Simulation summary

r²SCAN-D4/SMD//B3LYP-D4 with 12 explicit outer waters run on the aqueous equilibrium [GeCl3(OH)2]⁻ + Cl⁻ + H⁺ ⇌ [GeCl4(OH)(H2O)]⁻ (remark: not checked against measurements, and ωB97M-V/SMD's mean absolute error on binding constants is 1.8 log units) finished: log_10 K (25 °C) = -5.4